Calculated properties

At the G₀W₀@r2SCAN level, Au4In3Sn (Pmm2) shows an inelastic lifetime τ of 2 eV electrons in the G0W0 approximation of 14.8 fs, a λ_IMFP of electrons at an energy of 2 eV (G0W0) of 16.8 nm, a λ_IMFP of electrons at an energy of 5 eV (G0W0) of 3.1 nm, a hot-hole lifetime at 2 eV (G0W0) of 15.1 fs and an inelastic scattering length of holes at 2 eV in the G0W0 approximation of 13.4 nm.

According to r2SCAN, for the best-conducting or the mean polarisation, Co3Al2B2 (P2/m, #10) (remark: above a zero of ε1 at 0.94 eV that is too damped to count) has an energy of the lowest-lying plasmon mode for the most conducting or the mean polarization of 22.59 eV.